Mo2N (101) [I41/amd] grown on YOF (0001) [R-3m]; r²SCAN+rVV10; shortest interfacial contact distance 2.18 Å; interface dipole potential step ΔV 1.23 eV
Pm-3m TbMg(100) on I-4 Cu2ZnSnS4(100); r²SCAN+rVV10; shortest interfacial contact distance 2.51 Å; interface dipole potential step ΔV -1.75 eV
Rh (100) [Fm-3m] grown on SrZnF4 (001) [I41/a]; r²SCAN+rVV10; shortest interfacial contact distance 2.25 Å; interface dipole potential step ΔV 0.883 eV
Cu3Al (001) [Pmmn] grown on Zn3P2 (001) [P42/nmc]; r²SCAN+rVV10; shortest interfacial contact distance 2.27 Å; interface dipole potential step ΔV 0.278 eV